Simulation summary

Formula & Space group & Functional & Result \\
\hline
V2OF7 & Cm & r2SCAN+U+rVV10 shifted to the HSE06 gap & zero-frequency electronic refractive index 1.63; electronic contribution to the dielectric constant 2.65; refractive index at a wavelength of 589 nm 1.65; birefringence Δn at long wavelengths 0.128; Δn at 589 nm 0.136; Abbe's number 37 \\
lanthanum palladium copper germanide La₂PdCuGe₂ & No. 187 & DFT (r2SCAN) & R at λ = 450 nm 38 %; R at λ = 550 nm 33 %; R at λ = 633 nm 52 %; R at λ = 650 nm 55 % \\